Calculated properties

Formula & Space group & System & Functional & Remark & Result \\
\hline
aqueous oxidation of the Si-B bond of SiH2(OH)-BH3⁻ (a cluster model of boron-doped silicon) by ClO⁻ & - & etchant conc. 1 M, single-step oxidation, 3 added explicit H₂O & PBE0-D3(BJ)/SMD//B3LYP-D4 & this method missed its lab check; continuum solvation is poor at so high a charge & ΔG$_{RC}$ relative to isolated reactants (T = 25 °C) 28.4 kJ mol⁻¹; Gibbs energy of the transition state relative to the separated reactants (Si-O forms, B-O forms, Si-B breaks and O-Cl breaks, 25 °C) 77.3 kJ/mol; ΔG(separated reactants → product complex) at 25 °C -427.8 kJ mol⁻¹ \\
F-terminated m-HfO$_2$($\bar{1}$11) (18.3 F nm⁻²) & - & ligand transfer F* + SiFCl3 → Cl* + SiF2Cl2, which hands Cl to a top Hf atom (originally bonded to 5 F and 3 O), surface area of 1.31 nm² per cell & ωB97M-V//r²SCAN+rVV10 & not checked against measurements; the starting site has a lower form; the surface is metastable, as it has a lower form & adsorption energy before reaction (negative if bound) -0.63 eV; energy of reaction from the isolated reactants to the adsorbed products, without desorption -0.22 eV; ΔE$_{rxn}$ (separated reactants → separated products, lowest-energy surface configuration found) -0.16 eV \\
tetragonal SrTiO3 & I4/mcm & Ag on Ti's site, charge 0, spin 1/2, about C1 symmetry, nucleus: O with 1 Ag at 1.97 Å, 1 Ti at 2.03 Å and 3 Sr at 2.60 to 2.77 Å, 1.97 Å from the atom with the most spin & r²SCAN on HSE06 geometries & this charge is never the stable one; some of the distortion may be the host's own & ¹⁷O C$_Q$ -9.02 MHz; ∫(ρ↑ − ρ↓) dV over the atom's Voronoi cell 0.038 electrons \\
amorphous In-Ga-Zn oxide (In:Ga:Zn = 1:4:1) & - & H atom (neighbours Ga at 1.71 Å (which has 3 O), Ga at 1.80 Å (3 O); nearest O at 2.64 and 2.80 Å) at an O vacancy holding one H (charge +1; as H on metal; the missing O was bonded to 2 Ga and 1 Zn; nearest metals Ga at 1.9 Å, Ga at 1.9 Å, Zn at 2.3 Å, Zn at 3.6 Å and Zn at 3.7 Å) & HSE06 on r²SCAN geometries & such values missed their lab check, which had only other elements; a learned potential made the glass & electric quadrupole coupling constant C_Q of the ²H nucleus 0.075 MHz; electric field gradient asymmetry parameter 0.24 \\
splitting of Ir(CH$_2$CHCH)* into Ir* and CH$_2$CHCH* on Si-terminated IrSi(011), indexed with b < a < c, precovered by 15.3 Si per square nanometre & - & in-plane cell area 1.57 nm² & harmonic transition-state theory on r²SCAN+rVV10//rev-vdW-DF2 & the same calculation in rev-vdW-DF2 missed its lab check on clean surfaces' barriers; the surface itself rearranges; an adsorbed state may be short-lived; the layer is metastable; the barrier may be too low, as DFT didn't follow the whole path; may be too fast, as any rise to the separated fragments isn't counted & log10 of the reverse rate constant in s⁻¹ at 300 °C, per site at unit coverages 2.7 \\
amorphous Ga-Zn oxide (Ga:Zn = 1:2) & - & Zn atom (bonded to 3 O; to 4 O without the defect; 1.89 Å from the defect) at an O vacancy holding one H (charge -1; as H on metal; the missing O was bonded to 1 Ga and 3 Zn; nearest metals Zn at 1.8 Å, Zn at 1.9 Å, Zn at 1.9 Å, Ga at 2.3 Å and Zn at 3.2 Å) & DFT (r2SCAN) & not checked against measurements; a learned potential made the glass; metals trap two of the electrons, and in HSE06 such forms are almost never as stable as charge +1; without the cell's charged background, about 0.2 eV higher per unit of positive charge; with the core hole its sign may differ & Zn 1s binding energy shift in the initial-state approximation, relative to the Zn mean in the pristine film 0.12 eV; initial-state Zn 1s core-level binding energy shift relative to the same atom in the defect-free structure 0.48 eV \\
H elimination from adsorbed cyclo[C(CH$_2$CH$_3$)CH$_2$CH$_2$CH$_2$CH$_2$] to adsorbed cyclo[C(CH$_2$CH$_3$)CH$_2$CH$_2$CH$_2$CH] plus adsorbed H on the Al-terminated Ni$_2$Al$_3$(10$\bar{1}$1) surface & - & - & r²SCAN+rVV10//rev-vdW-DF2 & not checked against measurements & reaction energy relative to isolated adsorbed species, without coadsorbate interactions -0.34 eV \\
3C-silicon carbide & F$\bar{4}$3m & vanadium atom occupying a silicon lattice site, overall spin moment 1 μB when the defect charge is 0, 2 μB when it is -1 & HISS & from an extrapolated curve; such barriers missed their lab check, and real ones can be far lower & classical activation energy for hole capture at charge -1, from the CC diagram 1.96 eV \\
titanium nitride & Fm$\bar{3}$m & antimony atom occupying a titanium lattice site (SbTi), Δμ$_i$ ≤ 0 and vacancy E$_f$ ≥ 0 as the only bounds on the rich limits, no limits from other compounds & optB86b-vdW on r²SCAN geometries & not checked against measurements & dissolution energy of Sb from bulk Sb (Ti-rich) 7.22 eV; dissolution energy of Sb from bulk Sb (N-rich) 4.70 eV \\
gaseous RhH(PF3)3 & - & name: hydridotris(trifluorophosphine)rhodium & binary-encounter-Bethe (BEB) theory on G0W0 levels//ωB97X-D3(BJ) & not checked against measurements & total electron-impact ionization cross section at the peak 24.1 Å²; electron energy at which the ionization cross section peaks 102 eV \\
shorted parallel-plate capacitor made of (0001)-oriented WZ Ga$_{0.67}$Sc$_{0.33}$N and (111)-oriented, nitrogen-terminated ZrN electrodes & - & thickness = 8 cation planes, lower-concentration cation in ordered zigzag chains, misfit strain applied to the rock-salt ZrN electrodes, abrupt interfaces and a single domain assumed & RPBE on r²SCAN+rVV10 geometries & the same calculation in HSE06 missed its lab check; an electrode reconstructed & electron barrier height for polarization directed away from the interface 2.75 eV; E$_C$ − E$_F$ at the interface that the polarisation points towards 1.32 eV; p-type Schottky barrier with polarisation pointing away from the interface 0.35 eV; hole SBH at the interface on the head side of the polarization vector 1.79 eV \\
solid Os(C11H18)(cod) (C11H18 has SMILES C=C(CC(C)=C([CH2-])C)[C-](C)C) & - & hypothetical molecular crystal built by substitution into the Ru analogue's structure, P21/c, 4 f.u. per primitive cell & PBE0-D4//rev-vdW-DF2 & the same calculation in rev-vdW-DF2 missed its lab check on differences between like compounds & vibrationless sublimation energy Δ$_{sub}$E at 0 K 104.5 kJ mol⁻¹; ΔH$_{sub}$(298 K) estimated as ΔE$_{static}$ − 2RT 99.5 kJ mol⁻¹; dispersion component (D4) of the static energy of sublimation 121.6 kJ mol⁻¹ \\
substitutional S on the Sc sublattice at the Al$_3$Sc(111)/N-terminated wurtzite AlN(000$\bar{1}$) coincidence interface & - & solute on the most open Sc site, one per 1.16 nm², 4:13 cell match, 13.9° rotation, AlN strain 3.2% and 3.2% & DFT (r2SCAN) & not checked against measurements; an idealized interface, with no sites tried inside the AlN; the solute relaxes over 1 Å off that site & solute segregation energy, referenced to a substitutional site in bulk Al$_3$Sc (negative values favour segregation) -2.33 eV \\
phosphorus substituting for silicon with added hydrogen close to the interface between Si$_4$O$_5$N$_2$ and Si(001) & - & 7.7 Å deep in Si, measured from interface 1 & hybrid DFT (HSE06) & one site in one model; not checked against measurements & binding energy E$_b$ vs. H_i located 5.5 Å into the Si (E$_F$ at mid-gap of Si, positive = bound) 0.20 eV; E$_b$ (relative to H_i at 5.5 Å depth in Si, E$_F$ = E$_C$ of Si, positive if bound) 0.74 eV \\
wurtzite AlN & P63mc & Hf on Al's site next to Sc on Al's site, charge -1, spin 1, about Cs symmetry, nucleus: Hf with 5 N at 2.05 to 2.79 Å, part of the defect and with the most spin & hybrid DFT (HSE06) & hardly checked against measurements for such a metal; the orbital term is left out, and may be large; the isotropic part lacks core polarization & ¹⁷⁷Hf Fermi contact hyperfine interaction 50.1 MHz; dipolar ¹⁷⁷Hf hyperfine coupling constant T (A∥ = a$_{iso}$ + 2T) 6.06 MHz \\
In-Ga-O in the amorphous phase (In:Ga at. ratio 2:1) & - & O atom (bonded to 2 In and 1 Ga; 3.21 Å from the defect) at an O vacancy holding one H (charge -1; as H on metal; the missing O was bonded to 1 In and 2 Ga; nearest metals Ga at 1.7 Å, Ga at 1.9 Å, In at 1.9 Å, In at 3.2 Å and In at 3.3 Å) & LAK on r²SCAN geometries & such values missed their lab check; a learned potential made the glass; it may ionize in a larger cell; metals trap two of the electrons, and in HSE06 such forms are almost never as stable as charge +1 & ¹⁷O quadrupole coupling constant (C_Q) 4.45 MHz \\
Mo(110)/m-HfO$_2$(010)/Mo(110) (+5.6 O/nm²) & - & Hf atom (bonded to 6 O at 2.03 to 2.29 Å; 2.2 Å from the defect's centre; 3.2 Å into the monoclinic HfO2(010) from the electrode's outer plane) at an O vacancy (4.3 Å into the monoclinic HfO2(010) from the electrode's outer plane) in a stack & PBEsol ΔSCF on r²SCAN geometries & atoms' shifts narrowly missed their lab check; one small model of the interface; a lower structure may be missing; the shift's zero is unsure by a few tenths of an eV; the frozen core made Hf's shifts 21% too large in test molecules & Hf 4f core-level binding-energy shift ΔE$_B$ from the mean peak position 3 to 5.5 Å from the metal in monoclinic HfO$_2$(010) with the defect absent -0.49 eV; initial-state component of the Hf 4f CLS vs. the mean line in pristine m-HfO$_2$(010) at 3–5.5 Å from the metal -0.20 eV; final-state term of ΔE$_B$(Hf 4f) relative to the mean E$_B$ at 3–5.5 Å from the metal in defect-free monoclinic HfO$_2$(010) -0.29 eV \\
α-quartz silica & P3$_2$21 & gallium–sodium defect pair ($\mathrm{Ga_{Si}}$–$\mathrm{Na_{i}}$), global-minimum configuration found for each charge state & hybrid DFT (HSE06) & the supercell may bias an open shell's anisotropy; not checked against measurements & variation in defect formation energy with Fermi level at the top of the valence band, charge state +1, isotropic volume change of -1.5% 65 meV; variation in defect formation energy with Fermi level at the top of the valence band, charge state +1, isotropic volume change of +1.5% -56 meV; change in defect formation energy at -2% biaxial strain in the (001) plane for charge state +1, with the Fermi level at the VBM 183 meV; strain-induced shift in formation energy for the lowest-energy defect orientation, uniaxial stress along [100], -1% strain, q = +1, E$_F$ = E$_{VBM}$ -2 meV; strain-induced shift in formation energy for the lowest-energy defect orientation, uniaxial stress along [100], +1% strain, q = +1, E$_F$ = E$_{VBM}$ -57 meV \\
amorphous InGaZn$_4$O$_7$ capped with amorphous HfO$_2$ & - & O atom (bonded to 1 Ga at 1.97 Å, 2 Zn at 1.98 to 2.06 Å and 1 In at 2.14 Å; 2.6 Å from the defect's centre; 3.5 Å into the amorphous InGaZn4O7 from the interface) at an O vacancy (charge 0; 2.7 Å into the amorphous InGaZn4O7 from the interface) in a stack & PBEsol ΔSCF on HSE06 geometries & atoms' shifts narrowly missed their lab check; one small model of the interface & ΔBE(O 1s) vs. the interior mean of defect-free amorphous InGaZn$_4$O$_7$ 0.12 eV; initial-state O 1s CLS vs. the mean line of the defect-free a-InGaZn$_4$O$_7$ interior 0.24 eV; O 1s final-state shift, referenced to the mean peak position in the interior of the pristine amorphous InGaZn$_4$O$_7$ -0.12 eV \\
HCOOH(a) → HCO(a) + OH(a) on Ru(0001) precovered with 5.9 × 10¹⁴ CO/cm² & - & in-plane cell area 1.02 nm² & harmonic transition-state theory on RPBE//rev-vdW-DF2 & the reactant is unbound in this method, so this means little & log10(k$_f$/s⁻¹) at 200 °C 8.1; log10(k$_f$/s⁻¹) at 300 °C 8.9; log10(k$_f$/s⁻¹) at 400 °C 9.5 \\
amorphous In-Ga-Zn oxide (In:Ga:Zn = 5:1:6) & - & Zn atom (bonded to 4 O; 3.10 Å from the defect) at an O vacancy (charge +2; the missing O was bonded to 1 In, 1 Ga and 2 Zn; nearest metals Zn at 1.9 Å, Zn at 2.2 Å, Ga at 2.4 Å, In at 2.6 Å and Zn at 3.1 Å) & DFT (r2SCAN) & not checked against measurements; a learned potential made the glass; without the cell's charged background, about 0.2 eV higher per unit of positive charge; with the core hole its sign may differ & Zn 1s binding energy shift in the initial-state approximation, relative to the Zn mean in the pristine film 0.17 eV; initial-state Zn 1s core-level binding energy shift relative to the same atom in the defect-free structure -0.18 eV \\
bare RuAl(110) & - & surface Al atom (bonded to 6 Ru and 4 Al, and to 2 C of the adsorbate; 0.2 Å below the adsorbate-free surface's top heavy atom) beside intact adsorbed (benzene)(1,3-cyclohexadiene)ruthenium, coverage 1.00 per nm² & PBEsol ΔSCF on r²SCAN+rVV10 geometries & its lab check passed, but had no case like this; partly dissociated, with a bond stretched by over 18%; at best metastable, as a reacted form is lower & ΔE$_B$(Al 2p3/2) relative to the substrate line 0.40 eV \\
monoclinic ZrO2 & P21/c & Ga on Zr's site next to Nb on Zr's site, charge -1, spin 1/2, about C1 symmetry & PBEsol on HSE06 geometries & - & summed spin population Σρ(Ga) 0.01 electrons; summed spin population Σρ(Nb) 0.65 electrons; summed spin population Σρ(O) 0.22 electrons; summed spin population Σρ(Zr) 0.12 electrons \\
titanium trialuminide & I4/mmm & osmium atom occupying an aluminum lattice site (OsAl), lowest-energy inequivalent site & PBEsol on r²SCAN geometries & not checked against measurements & solution energy of Os relative to bulk Os and bulk Al 0.59 eV \\